crystal, space group, case, theory, average surface stress (f_xx + f_yy)/2 (positive in tension) [N/m]
vanadium(III) sulfide(111̄), #2, terminated by 3 S over 4 V, DFT-r2SCAN, 0.8